DFT results

* TiSiC2 (P3m1), +1% axial strain in the [0001] direction: GGA-PBEsol a-axis length 3.232 Å, lattice parameter c 5.108 Å, density ρ 3.594 g/cc, avg. NN distance r_NN 1.916 Å, d_min(Ti–first shell) 1.964 Å, maximum first-shell bond length around titanium 2.112 Å
* rocksalt HfC (Fm-3m), -1% (110) biaxial strain: GGA-PBE density of states within about 0.2 eV of the Fermi energy 0.142 states/eV per atom, direction-averaged Drude plasma frequency 3.492 eV, direction-averaged ρλ 28.07 10⁻¹⁶ Ω m², total energy per atom referenced to zero strain 4.338 meV/atom, ⟨σ_∥⟩ (tension positive) -5.591 GPa